Computed values

According to r²SCAN+rVV10, a (110)-oriented surface of ZnIn2GeN4 in Pmn21, #31 has an ionisation energy of 5.43 eV. According to r²SCAN+U, a (111)-oriented surface of Ba2NiWO6 (barium nickel tungstate) in Fm-3m, #225 has an ionisation energy of 4.62 eV.